Relaxed structures from a DFT study of interstitial H near the interface of SiO2 on Si(001)

They can include metastable forms and reference structures, such as a clean host or a free molecule. Learned potentials proposed many of the starting structures, and made any amorphous part.

A periodic cell (H7O86Si166, charge -1), relaxed in r2SCAN:
259
Lattice="12.1738 0 0 0 12.1738 0 -0.3008 0.1299 29.8115" pbc="T T T"
O 0.984 8.315 -0.003
O 5.985 6.056 0.095
Si 9.36 11.237 0.115
O 3.815 1.376 0.205
Si 2.476 8.947 0.403
Si 2.263 0.912 0.533
O 10.414 10.067 0.469
Si 4.497 5.54 0.636
Si 11.747 7.664 0.633
Si 7.115 10.552 0.624
Si 5.292 1.909 0.697
Si 11.908 3.892 0.727
Si 7.471 6.605 0.672
Si 9.561 3.264 0.891
O 9.883 0.28 1.028
Si 2.321 10.972 1.679
Si 3.522 7.325 1.817
Si 6.111 0.064 1.92
Si 1.112 2.416 1.946
Si 7.202 8.574 1.929
Si 10.909 9.415 1.917
Si 8.411 4.944 2.03
Si 12.104 5.849 1.98
Si 4.819 3.721 2.069
Si 9.658 1.379 2.226
Si 4.17 11.544 3.144
Si 5.324 7.99 3.238
Si 0.51 10.402 3.159
Si 2.915 3.121 3.314
Si 1.766 6.62 3.255
Si 9.04 9.072 3.325
Si 7.797 0.67 3.435
Si 6.639 4.264 3.41
Si 10.244 5.531 3.381
Si 11.579 1.764 3.451
Si 1.114 8.527 4.535
Si 3.537 1.198 4.563
Si 5.979 6.157 4.641
Si 4.741 9.782 4.625
Si 10.864 3.656 4.695
Si 2.353 4.895 4.722
Si 8.432 10.938 4.666
Si 12.115 12.087 4.722
Si 7.19 2.459 4.792
Si 9.637 7.316 4.752
Si 1.77 0.581 6.018
Si 5.317 1.809 6.028
Si 0.507 4.281 6.048
Si 4.187 5.503 6.04
Si 11.507 7.941 6.007
Si 2.917 9.129 5.966
Si 6.582 10.343 6.008
Si 10.249 11.53 6.045
Si 9.05 3.045 6.081
Si 7.784 6.712 6.056
Si 9.649 1.196 7.4
Si 1.123 2.423 7.367
Si 4.749 3.65 7.388
Si 8.402 4.878 7.409
Si 12.079 6.111 7.389
Si 3.546 7.327 7.378
Si 7.182 8.533 7.408
Si 10.854 9.718 7.407
Si 2.34 10.931 7.378
Si 5.969 12.162 7.382
Si 7.804 0.598 8.743
Si 11.475 1.821 8.742
Si 2.926 3.049 8.748
Si 10.24 5.502 8.74
Si 1.731 6.694 8.748
Si 0.506 10.341 8.742
Si 4.153 11.535 8.748
Si 6.574 4.243 8.759
Si 5.365 7.909 8.769
Si 9.018 9.117 8.769
Si 3.53 1.205 10.087
Si 7.203 2.424 10.109
Si 10.868 3.67 10.085
Si 2.336 4.871 10.124
Si 5.954 6.061 10.135
Si 9.602 7.281 10.135
Si 1.099 8.51 10.1
Si 4.758 9.73 10.128
Si 8.402 10.952 10.12
Si 12.06 12.161 10.094
Si 1.7 0.584 11.448
Si 5.36 1.805 11.44
Si 9.041 3.078 11.444
Si 0.51 4.26 11.473
Si 4.139 5.46 11.529
Si 7.78 6.65 11.51
Si 11.447 7.888 11.459
Si 2.925 9.091 11.458
Si 6.576 10.343 11.492
Si 10.235 11.577 11.465
Si 9.649 1.273 12.796
Si 1.109 2.407 12.809
Si 4.771 3.591 12.843
Si -0.088 6.083 12.844
Si 7.124 8.483 12.834
Si 10.809 9.715 12.79
Si 2.312 10.916 12.78
Si 5.962 12.19 12.837
Si 8.415 4.83 12.899
Si 3.5 7.305 12.881
Si 7.808 0.745 14.141
Si 8.951 9.144 14.129
Si 0.485 10.28 14.115
Si 11.445 1.889 14.196
Si 2.946 2.925 14.173
Si 10.281 5.504 14.224
Si 4.116 11.509 14.161
Si 6.561 4.198 14.258
Si 1.704 6.644 14.273
Si 5.324 7.874 14.254
Si 8.346 11.05 15.378
Si -0.139 12.141 15.399
Si 2.479 4.755 15.508
Si 9.589 7.37 15.524
Si 3.557 1.113 15.596
Si 5.816 5.994 15.583
Si 1.042 8.503 15.606
Si 4.772 9.74 15.589
Si 7.112 2.385 15.737
Si 10.877 3.697 15.654
Si 7.763 6.542 16.741
Si 10.237 11.418 16.695
Si 1.735 0.147 16.774
Si 4.417 4.505 16.782
Si 6.46 10.941 16.764
Si 8.84 3.54 16.913
Si 0.681 4.309 16.895
Si 11.204 8.442 16.89
Si 2.816 9.39 16.873
Si 5.508 1.065 16.96
O 8.244 5.045 17.218
O 10.688 9.942 17.254
O 2.276 10.869 17.292
O 0.419 5.785 17.557
H 4.872 6.954 17.819
H 9.977 0.137 17.856
O 7.538 7.545 18.03
H 4.012 5.082 18.109
O 7.095 10.221 18.124
O 1.223 0.803 18.18
O 1.038 3.384 18.205
O 3.099 8.639 18.323
O 11.346 7.836 18.406
O 9.228 3.08 18.45
Si 11.732 6.329 18.807
O 10.393 5.448 18.94
Si 4.335 7.762 18.896
Si 7.103 8.818 18.925
Si 1.583 2.115 19.035
Si 4.619 1.355 19.172
O 3.191 2.165 19.248
O 5.577 8.644 19.469
Si 9.683 4.154 19.584
O 4.382 12.03 19.815
O 5.636 2.158 20.16
O 0.413 6.305 20.163
O 3.8 6.911 20.196
O 8.103 8.901 20.194
O 8.429 4.679 20.437
O 0.807 2.012 20.458
O 10.774 3.459 20.523
H 2.184 11.008 20.584
O 6.118 5.825 20.811
O 8.023 1.537 21.075
H 2.427 7.929 21.096
Si 3.505 11.415 21.056
O 10.62 0.929 21.175
Si 11.57 2.249 21.201
O 8.771 11.221 21.196
Si 4.755 6.435 21.433
Si 6.557 2.078 21.481
Si 7.295 4.974 21.518
Si 0.535 6.948 21.634
Si 8.222 9.752 21.562
Si 9.133 0.529 21.678
O 1.702 8.055 21.721
O 4.233 10.148 21.759
O 11.318 7.656 22.048
O 6.711 3.573 22.089
O 3.359 0.401 22.186
O 4.028 5.276 22.291
O 5.101 7.724 22.332
O 6.776 9.825 22.267
O 5.88 1.12 22.615
O 0.792 5.697 22.634
O 9.249 9.107 22.611
Si 5.293 9.302 22.619
O 11.825 2.692 22.741
O 7.813 5.861 22.775
Si 4.355 1.173 23.188
O 3.92 2.724 23.171
O 9.997 4.58 23.223
O 9.029 0.656 23.293
Si 10.437 8.246 23.25
Si 3.908 4.276 23.558
Si 11.05 3.543 23.877
Si 8.983 5.662 23.872
O 9.774 7.045 24.127
Si 1.109 5.35 24.167
O 5.082 9.498 24.228
O 2.494 4.552 24.276
O 11.363 9.129 24.251
O 11.304 0.236 24.46
Si 9.879 0.981 24.615
O 5.079 4.569 24.647
O 4.266 0.48 24.662
O 10.178 2.555 24.81
O -0.049 4.372 24.754
O 1.719 12.006 24.945
O 1.178 6.712 25.018
O 4.807 7.101 25.163
O 8.404 5.113 25.27
Si 5.48 8.539 25.473
O 7.106 8.475 25.627
Si 0.243 12.166 25.593
Si 3.111 0.118 25.739
Si 4.962 5.649 25.849
O 9.092 0.477 25.912
Si 11.227 9.382 25.852
O 9.633 9.427 26.104
O -0.206 10.764 26.307
O 0.334 1.329 26.547
Si 1.163 7.393 26.479
O 2.312 8.533 26.505
Si 8.117 9.264 26.626
O 2.93 1.405 26.718
Si 7.758 5.079 26.742
O 6.295 5.761 26.744
O -0.262 8.151 26.67
O 3.336 11.022 26.712
O 3.701 5.24 26.753
O 7.492 10.752 26.796
O 4.866 9.014 26.903
O 7.455 3.559 27.188
Si 8.292 12.104 27.18
Si 3.361 9.503 27.26
Si 1.575 1.931 27.446
O 1.764 3.551 27.605
O 1.419 6.211 27.577
O 7.261 1.032 27.74
Si 2.501 5.002 27.798
O 8.742 5.877 27.758
O 8.206 8.484 28.037
Si 7.28 2.509 28.397
O 9.326 11.738 28.368
Si 8.754 7.149 28.796
O 3.035 9.406 28.846
O 1.28 1.207 28.868
H -0.166 4.257 29.128
O 5.889 2.601 29.238
H 6.036 10.468 29.186
O 8.562 2.769 29.341
O 3.179 5.142 29.263
O 10.287 7.404 29.319

A periodic cell (H7O86Si166, charge -1), relaxed in r2SCAN:
259
Lattice="12.1738 0 0 0 12.1738 0 -0.3008 0.1299 29.8115" pbc="T T T"
O 5.963 6.066 0.092
Si 9.35 11.249 0.103
O 3.799 1.386 0.199
Si 2.457 8.952 0.402
Si 2.248 0.923 0.528
O 10.404 10.083 0.464
Si 4.476 5.55 0.637
Si 11.727 7.675 0.633
Si 7.103 10.564 0.616
Si 5.277 1.917 0.69
Si 11.896 3.906 0.722
Si 7.45 6.615 0.666
Si 9.548 3.278 0.885
O 9.87 0.298 1.011
Si 2.307 10.982 1.673
Si 3.508 7.337 1.819
Si 6.099 0.074 1.914
Si 1.101 2.43 1.94
Si 7.189 8.587 1.922
Si 10.895 9.43 1.913
Si 8.399 4.958 2.025
Si 12.091 5.862 1.978
Si 4.809 3.731 2.064
Si 9.648 1.391 2.214
Si 4.157 11.557 3.137
Si 5.313 8.005 3.235
Si 0.498 10.414 3.156
Si 2.904 3.135 3.308
Si 1.753 6.634 3.254
Si 9.026 9.086 3.319
Si 7.788 0.682 3.425
Si 11.567 1.777 3.443
Si 6.629 4.277 3.404
Si 10.232 5.545 3.378
Si 1.104 8.542 4.534
Si 3.526 1.213 4.555
Si 5.973 6.17 4.634
Si 4.729 9.799 4.618
Si 10.856 3.669 4.689
Si 2.346 4.909 4.717
Si 9.63 7.332 4.748
Si 8.422 10.952 4.658
Si 12.106 12.103 4.716
Si 7.184 2.472 4.781
Si 1.76 0.6 6.011
Si 5.311 1.826 6.015
Si 0.5 4.297 6.042
Si 4.182 5.519 6.034
Si 11.499 7.957 6.008
Si 2.909 9.146 5.964
Si 6.57 10.361 5.998
Si 10.239 11.545 6.037
Si 9.042 3.059 6.074
Si 7.779 6.725 6.051
Si 9.641 1.211 7.393
Si 1.119 2.444 7.362
Si 4.751 3.665 7.378
Si 8.402 4.89 7.406
Si 12.074 6.125 7.386
Si 3.541 7.343 7.372
Si 7.17 8.55 7.394
Si 10.849 9.739 7.404
Si 2.334 10.953 7.372
Si 5.962 12.183 7.371
Si 7.793 0.621 8.736
Si 11.466 1.843 8.732
Si 2.93 3.066 8.736
Si 10.239 5.512 8.741
Si 1.728 6.712 8.742
Si 0.501 10.373 8.739
Si 4.15 11.558 8.74
Si 6.574 4.259 8.755
Si 5.361 7.925 8.763
Si 9.002 9.136 8.752
Si 3.534 1.228 10.082
Si 7.203 2.445 10.113
Si 10.867 3.679 10.094
Si 2.341 4.885 10.111
Si 5.95 6.077 10.131
Si 9.586 7.301 10.114
Si 1.093 8.536 10.083
Si 4.755 9.751 10.114
Si 8.398 10.974 10.105
Si 12.069 12.203 10.095
Si 5.358 1.835 11.444
Si 11.425 7.921 11.421
Si 2.921 9.116 11.44
Si 10.23 11.616 11.443
Si 1.711 0.633 11.458
Si 9.034 3.096 11.463
Si 0.527 4.261 11.463
Si 4.137 5.476 11.526
Si 7.777 6.663 11.506
Si 6.574 10.365 11.478
Si 10.805 9.757 12.75
Si 9.658 1.288 12.812
Si -0.103 6.106 12.766
Si 7.131 8.507 12.817
Si 2.307 10.944 12.76
Si 5.966 12.212 12.826
Si 1.161 2.451 12.862
Si 4.747 3.608 12.86
Si 8.404 4.852 12.923
Si 3.467 7.32 12.858
Si 8.964 9.188 14.102
Si 0.477 10.301 14.085
Si 4.113 11.543 14.135
Si 7.806 0.75 14.15
Si 11.479 1.893 14.194
Si 10.321 5.504 14.18
Si 1.659 6.625 14.212
Si 5.303 7.922 14.205
Si 2.959 3.04 14.285
Si 6.533 4.2 14.279
Si 9.732 7.423 15.428
Si 8.361 11.065 15.411
Si -0.107 12.143 15.405
Si 5.948 6.107 15.53
Si 1.056 8.506 15.527
Si 3.552 1.107 15.613
Si 10.951 3.71 15.624
Si 2.593 4.961 15.573
Si 4.767 9.774 15.555
Si 7.147 2.395 15.752
Si 7.944 6.616 16.616
Si 10.272 11.431 16.703
Si 0.764 4.347 16.84
Si 2.831 9.308 16.806
Si 6.444 10.936 16.763
Si 1.768 12.24 16.809
Si 8.918 3.568 16.859
Si 11.274 8.468 16.873
Si 5.515 1.048 16.976
O 8.39 5.104 17.069
O 10.73 9.956 17.252
O 2.294 10.772 17.321
Si 4.943 5.495 17.544
O 0.385 5.755 17.583
H 4.224 4.22 17.775
H 10.013 0.147 17.868
O 7.753 7.626 17.899
O 1.087 3.329 18.099
O 3.099 8.355 18.13
O 1.266 0.731 18.215
O 6.946 10.207 18.165
O 9.219 3.139 18.422
H 6.179 5.29 18.372
O 11.379 7.85 18.385
Si 11.721 6.34 18.821
Si 4.227 7.359 18.758
Si 7.048 8.731 18.832
Si 1.585 2.098 19.002
O 10.353 5.514 19.01
O 5.529 8.27 19.135
Si 4.614 1.346 19.188
O 3.192 2.165 19.248
Si 9.646 4.189 19.587
O 4.365 12.022 19.817
O 5.622 2.153 20.179
O 0.424 6.315 20.167
O 3.71 6.837 20.244
O 7.92 8.85 20.192
O 0.771 2.037 20.408
O 8.37 4.672 20.433
O 10.726 3.457 20.511
H 2.162 11.005 20.582
O 6.05 5.778 20.873
O 10.598 0.909 21.134
O 8.003 1.498 21.068
H 2.415 7.947 21.128
O 8.745 11.175 21.13
Si 3.482 11.409 21.054
Si 11.535 2.242 21.163
Si 6.549 2.052 21.496
Si 7.258 4.951 21.542
Si 4.696 6.417 21.474
Si 8.159 9.723 21.528
Si 9.118 0.477 21.639
Si 0.538 6.932 21.648
O 4.224 10.14 21.735
O 1.689 8.056 21.757
O 6.717 3.536 22.124
O 11.312 7.618 22.061
O 3.339 0.389 22.192
O 5.079 7.736 22.311
O 6.752 9.843 22.308
O 3.98 5.285 22.376
O 9.22 9.061 22.534
O 5.862 1.091 22.622
O 0.806 5.67 22.635
Si 5.266 9.306 22.626
O 11.791 2.677 22.706
O 7.781 5.851 22.788
Si 4.339 1.155 23.196
O 3.909 2.707 23.185
O 9.975 4.588 23.203
Si 10.404 8.236 23.227
O 9.025 0.567 23.258
Si 3.875 4.249 23.61
Si 11.011 3.526 23.842
Si 8.962 5.66 23.871
O 9.74 7.051 24.125
Si 1.083 5.314 24.176
O 11.311 9.145 24.225
O 5.031 9.492 24.231
O 2.455 4.499 24.33
O 11.297 0.237 24.447
Si 9.853 0.949 24.58
O 4.25 0.461 24.668
O 10.115 2.533 24.748
O -0.091 4.341 24.738
O 5.049 4.532 24.698
O 1.702 12 24.946
O 1.144 6.682 25.02
O 4.802 7.082 25.146
O 8.397 5.109 25.274
Si 5.452 8.529 25.468
O 7.078 8.483 25.615
Si 0.225 12.166 25.588
Si 3.093 12.281 25.743
Si 11.194 9.385 25.831
O 9.069 0.457 25.884
Si 4.949 5.647 25.868
O 9.602 9.434 26.096
O -0.233 10.761 26.293
O 0.317 1.329 26.542
Si 1.128 7.383 26.472
O 2.28 8.522 26.498
O 11.879 8.148 26.643
Si 8.088 9.267 26.619
O 2.913 1.397 26.719
Si 7.748 5.082 26.744
O 3.314 11.01 26.714
O 3.683 5.276 26.781
O 6.288 5.771 26.753
O 7.463 10.754 26.799
O 4.835 8.99 26.9
O 7.438 3.562 27.184
Si 8.276 12.103 27.167
Si 3.332 9.488 27.255
Si 1.558 1.933 27.441
O 1.753 3.553 27.598
O 1.381 6.211 27.583
O 7.256 1.038 27.73
Si 2.473 5.011 27.808
O 8.734 5.876 27.761
O 8.181 8.482 28.026
Si 7.268 2.513 28.392
O 9.315 11.741 28.353
Si 8.735 7.154 28.793
O 3.012 9.396 28.841
O 1.261 1.214 28.865
H -0.177 4.273 29.124
O 5.876 2.603 29.23
H 6.021 10.48 29.18
O 8.547 2.781 29.336
O 3.142 5.149 29.278
O 10.266 7.417 29.319
O 0.663 8.454 29.807

A periodic cell (H7O86Si166, charge +1), relaxed in r2SCAN:
259
Lattice="12.1738 0 0 0 12.1738 0 -0.3008 0.1299 29.8115" pbc="T T T"
O 0.977 8.325 0.006
O 5.982 6.067 0.109
Si 9.365 11.247 0.116
O 3.817 1.386 0.219
Si 2.47 8.949 0.411
Si 2.267 0.923 0.543
O 10.422 10.084 0.482
Si 4.494 5.55 0.646
Si 11.737 7.675 0.636
Si 7.12 10.563 0.633
Si 5.296 1.919 0.704
Si 11.914 3.906 0.735
Si 7.47 6.614 0.676
Si 9.567 3.28 0.896
O 9.885 0.299 1.021
Si 2.328 10.981 1.686
Si 3.526 7.338 1.83
Si 6.119 0.076 1.929
Si 7.21 8.586 1.936
Si 10.914 9.428 1.927
Si 1.12 2.431 1.954
Si 8.42 4.961 2.04
Si 12.108 5.865 1.987
Si 4.828 3.733 2.077
Si 9.666 1.392 2.223
Si 5.332 8.006 3.246
Si 0.519 10.415 3.168
Si 4.178 11.557 3.151
Si 2.924 3.137 3.32
Si 1.771 6.637 3.264
Si 9.045 9.089 3.335
Si 7.809 0.685 3.439
Si 6.649 4.281 3.417
Si 10.254 5.551 3.391
Si 11.586 1.78 3.454
Si 1.128 8.546 4.546
Si 3.549 1.216 4.567
Si 5.996 6.175 4.648
Si 4.755 9.8 4.634
Si 10.879 3.675 4.699
Si 2.368 4.914 4.728
Si 8.445 10.957 4.675
Si -0.046 12.106 4.727
Si 7.207 2.477 4.795
Si 9.655 7.339 4.765
Si 1.782 0.605 6.023
Si 5.333 1.83 6.027
Si 4.204 5.524 6.045
Si 11.525 7.967 6.023
Si 2.932 9.151 5.977
Si 6.597 10.365 6.017
Si 9.067 3.068 6.084
Si 0.523 4.302 6.052
Si 7.803 6.732 6.065
Si 10.264 11.552 6.052
Si 9.67 1.224 7.403
Si 1.143 2.45 7.373
Si 4.776 3.671 7.388
Si 8.428 4.898 7.419
Si -0.074 6.131 7.396
Si 3.568 7.349 7.384
Si 7.205 8.556 7.416
Si 10.879 9.751 7.424
Si 2.357 10.96 7.385
Si 5.985 12.19 7.385
Si 7.822 0.633 8.739
Si 11.495 1.852 8.749
Si 2.955 3.072 8.746
Si 6.599 4.266 8.765
Si 10.269 5.518 8.754
Si 1.752 6.721 8.752
Si 5.388 7.933 8.774
Si 9.042 9.141 8.779
Si 0.53 10.388 8.763
Si 4.17 11.566 8.754
Si -0.077 0.046 10.122
Si 3.559 1.238 10.098
Si 7.232 2.452 10.12
Si 10.894 3.688 10.11
Si 2.37 4.894 10.117
Si 5.985 6.087 10.14
Si 9.632 7.298 10.142
Si 1.121 8.542 10.099
Si 4.78 9.759 10.125
Si 8.431 10.993 10.108
Si 1.743 0.65 11.489
Si 5.39 1.834 11.452
Si 9.062 3.097 11.473
Si 0.565 4.269 11.476
Si 4.166 5.487 11.527
Si 7.811 6.674 11.519
Si 11.475 7.921 11.462
Si 2.943 9.129 11.454
Si 6.604 10.39 11.469
Si 10.255 11.624 11.463
Si 9.675 1.295 12.833
Si -0.041 6.093 12.814
Si 7.175 8.543 12.799
Si 10.817 9.759 12.771
Si 2.332 10.952 12.783
Si 5.991 12.214 12.838
Si 1.181 2.475 12.896
Si 4.811 3.63 12.851
Si 8.44 4.856 12.928
Si 3.538 7.341 12.867
Si 8.974 9.203 14.125
Si 0.478 10.334 14.088
Si 4.139 11.54 14.148
Si 7.824 0.742 14.169
Si 11.499 1.892 14.225
Si 10.351 5.514 14.196
Si 5.368 7.975 14.192
Si 3.057 2.978 14.281
Si 6.574 4.217 14.291
Si 1.73 6.689 14.253
Si 9.686 7.399 15.441
Si -0.107 12.146 15.446
Si 5.971 6.152 15.508
Si 8.361 11.065 15.452
Si 3.594 1.085 15.649
Si 2.54 4.87 15.59
Si 1.047 8.558 15.561
Si 4.771 9.778 15.582
Si 10.897 3.704 15.651
Si 7.138 2.383 15.755
Si 7.928 6.579 16.686
Si 10.264 11.446 16.746
Si 1.773 0.099 16.828
Si 2.824 9.356 16.846
Si 6.442 10.925 16.805
Si 8.863 3.536 16.912
Si 0.716 4.212 16.879
Si 11.208 8.479 16.87
Si 5.539 1.045 17.023
Si 4.316 5.554 17.05
O 8.295 5.056 17.17
H 0.978 6.528 17.166
O 10.719 9.961 17.296
O 2.305 10.816 17.369
O 0.516 5.809 17.644
H 4.789 4.322 17.748
H 10.022 0.158 17.916
O 7.843 7.606 17.952
O 1.25 0.801 18.204
O 1.03 3.391 18.245
O 3.024 8.375 18.167
O 6.909 10.159 18.196
O 9.205 3.065 18.448
O 11.352 7.818 18.376
Si 4.141 7.295 18.68
Si 7.027 8.677 18.843
O 10.467 5.352 18.894
Si 11.681 6.366 18.927
O 5.519 8.101 18.958
Si 1.591 2.103 19.08
Si 4.613 1.351 19.222
O 3.2 2.205 19.247
Si 9.676 4.106 19.601
O 4.322 12.025 19.809
O 5.63 2.141 20.205
O 0.414 6.337 20.216
O 3.72 6.717 20.159
O 7.823 8.804 20.238
O 8.45 4.722 20.418
O 0.798 1.989 20.48
O 10.759 3.397 20.52
H 2.131 11.027 20.61
O 6.086 5.735 20.794
O 8.02 1.465 21.065
O 8.731 11.137 21.13
Si 3.466 11.399 21.07
O 10.608 0.858 21.154
Si 11.544 2.185 21.221
H 2.445 7.949 21.155
Si 4.724 6.36 21.413
Si 6.577 2.035 21.516
Si 7.301 4.953 21.52
Si 8.12 9.701 21.557
Si 9.12 0.433 21.658
Si 0.549 6.956 21.721
O 4.207 10.1 21.686
O 1.721 8.056 21.781
O 6.785 3.531 22.095
O 11.321 7.657 22.071
O 3.373 0.368 22.212
O 5.079 7.713 22.205
O 4.023 5.248 22.342
O 6.721 9.848 22.335
O 9.191 9.027 22.538
O 5.89 1.092 22.648
Si 5.237 9.273 22.607
O 11.782 2.652 22.745
O 0.792 5.674 22.664
O 7.798 5.863 22.762
Si 4.362 1.146 23.223
O 3.924 2.695 23.173
O 9.975 4.575 23.213
O 9.027 0.535 23.27
Si 10.392 8.242 23.252
Si 3.89 4.236 23.604
Si 10.998 3.511 23.877
Si 8.96 5.654 23.875
O 9.753 7.035 24.128
Si 1.083 5.301 24.207
O 11.297 9.156 24.237
O 4.978 9.435 24.202
O 2.463 4.494 24.301
O 11.3 0.241 24.464
Si 9.847 0.929 24.601
O 4.261 0.458 24.69
O 5.055 4.515 24.696
O 10.088 2.52 24.762
O -0.09 4.323 24.757
O 1.146 6.668 25.044
O 1.706 12 24.963
O 4.81 7.054 25.131
O 8.374 5.109 25.266
Si 5.438 8.508 25.459
O 7.066 8.495 25.599
Si 0.229 12.165 25.609
Si 3.096 12.281 25.765
O 9.059 0.433 25.896
Si 4.949 5.628 25.873
Si 11.185 9.387 25.851
O 9.59 9.432 26.099
O -0.237 10.761 26.308
Si 1.123 7.383 26.495
O 2.267 8.527 26.508
O 0.32 1.328 26.562
O 11.868 8.142 26.648
Si 8.074 9.263 26.622
O 2.917 1.401 26.733
O 3.32 11.008 26.73
Si 7.747 5.074 26.751
O 3.672 5.264 26.771
O 6.282 5.755 26.765
O 7.45 10.747 26.821
O 4.825 8.973 26.887
O 7.451 3.552 27.187
Si 8.273 12.09 27.188
Si 3.33 9.483 27.262
Si 1.563 1.933 27.459
O 1.753 3.554 27.615
O 1.385 6.213 27.605
O 7.266 1.033 27.757
Si 2.478 5.011 27.821
O 8.741 5.87 27.758
O 8.173 8.464 28.021
Si 7.283 2.513 28.406
O 9.323 11.727 28.363
Si 8.745 7.147 28.792
O 1.275 1.213 28.884
O 3.026 9.387 28.851
H -0.157 4.274 29.139
O 5.893 2.609 29.248
H 6.03 10.476 29.203
O 8.563 2.791 29.348
O 3.164 5.152 29.283
O 10.275 7.419 29.323
